First-principles data

Calculations on a Si dangling bond (backed by three C) with added OH near the interface of nitrided SiO2 on the polar faces of 4H-SiC (Si-face 4H-SiC(0001)/nitrided SiO2 interface 1, 0.7 Å on the 4H-SiC side) with HSE06 (remark: one site in one model; its depth differs with its charge) yield a net spin moment, q = 0 of 0.00 Bohr magnetons.